Computed values

| compound | symmetry | functional | largest lasting moment of a d shell in the paramagnet [μB] | largest instantaneous moment of a d shell [μB] | mass enhancement of the quasiparticles |
|---|---|---|---|---|---|
| Mn13CoIr2 | P4/mmm | PBEsol+DMFT | 1.048 | 2.310 | 2.179 |